Computed values

| Formula | Space group | Case | Theory | Result |
|---|---|---|---|---|
| Zn₁₀CdCa | P6/mmm | - | r2SCAN+rVV10 | volume 17 Å³/atom |
| BN | P63/mmc | +2.4% biaxial strain in the (0001) plane | PBEsol | electron effective mass 0.55 m_e |